## Ru₃PaC (space group Pm3̄m)
r²SCAN results
heat of formation: -0.3 eV per atom

## KSiHS (space group C2/m)
r2SCAN+rVV10 results
net spin moment: 0.0 μB/atom

## BaCuAs (space group P63/mmc), (10-12) surface
r2SCAN+rVV10 results
surface energy per unit area: 0.8 J m⁻²

## CsCdPO4 (space group P63), gap: HSE06, wavelength: 589, thickness: 500
r2SCAN+rVV10 with independent particles and HSE06's gap, at 589 nm results
index of refraction at λ = 589 nm (if hν is below the direct bandgap): 1.65
birefringence Δn at 589 nm for a photon energy below the direct gap: 0.031

## ZrSb₂ (space group Pnma)
PBEsol results
net spin moment: 0.0 μB/atom

## MoCrO₆ (space group Pm)
r2SCAN+U results
heat of formation: -1.7 eV per atom

## TiCl₂F₂ (space group I4/mmm)
r2SCAN+rVV10 results
mean atomic volume: 21 Å³ per atom

## Zn2P2Se3S3 (space group R-3), (0001) surface, against: water
HSE06, with the vacuum from r2SCAN+rVV10 results
ionization energy (HSE06): 6.33 eV
electron affinity (EA) from the HSE06 hybrid functional: 3.83 eV

## Hf₅Ge₃Si (space group Pnma), O at an interstitial site
r²SCAN results
binding energy of a single interstitial O atom: 3.19 eV
relaxation volume of one O interstitial: 7.7 Å³
net cell magnetic moment change ΔM for one added O atom: 0.00 Bohr magnetons

## Ni₂Th₂B₃C₂ (space group Cmcm)
r²SCAN results
mean atomic volume: 12 Å³ per atom

## RaPtSi (space group P21/c)
r²SCAN results
mean atomic volume: 27 Å³ per atom

## SnIn₃Br₅ (space group P2₁/m)
r2SCAN+rVV10 results
crystallographic density D_x: 4.96 g cm⁻³
formation energy with respect to competing phases: 31 meV atom⁻¹
cohesive energy E_c: 2.84 eV per atom

## NdNiSb (space group P4/nmm)
r²SCAN results
mean atomic volume: 23 Å³ per atom

## lucabindiite (KAs₄O₆Cl)
DD-r2SCANH with spin-orbit coupling results
bandgap difference (lowest direct − fundamental, DD-r2SCANH): 0.13 eV

## HfPbO₄ (space group Cmmm)
HSE06 results
calculated VBM–CBM gap: 2.6 eV

## hexagonal K2SiF6 (space group P63mc)
an estimate of Eu²⁺'s light (r2SCAN+U ΔSCF and a learned potential's force constants) results
estimated Eu²⁺ Stokes shift: 0.31 eV
estimated Eu²⁺ emission bandwidth at 300 K: 215 meV

## ZrTeSe (space group P3m1)
optB86b-vdW results
mean atomic volume: 28 Å³ per atom

## GaNi₄Ge₃ (space group P2₁/m)
r²SCAN results
mean atomic volume: 13 Å³ per atom

## Al₄HoPr (space group F4̄3m), H at an interstitial site
r²SCAN results
remark: 4f moments left out
binding energy of a single interstitial H atom: -0.11 eV
relaxation volume of one H interstitial: 3.3 Å³
net cell magnetic moment change ΔM for one added H atom: 0.00 Bohr magnetons

## aluminum-doped 4H-SiC with a doping concentration of 10^18.3 cm⁻³, grown at 1350 °C, an anion share of 0.6 and a hydrogen pressure of 10^−1 bar
HSE06 with charged-cell correction results
remark: hydrogen from H2 or its compound with the anion, whichever gives it the lower chemical potential
acceptor level above the valence band maximum: 0.213 eV

## SnCl₄ (space group P2₁/c)
r²SCAN results
electronic part of the relative permittivity at the r²SCAN level: 3.58

## Ga₂BaSiTe₆ (space group C2/c)
r2SCAN+rVV10 results
mean atomic volume: 35 Å³ per atom

## Ir₈U₄Si₈H (space group Fmm2), ISPIN = 1
r²SCAN results
calculated VBM–CBM gap: 0.0 eV

## AlAsO₄ (space group I4₁md)
r2SCAN+rVV10 results
calculated VBM–CBM gap: 1.7 eV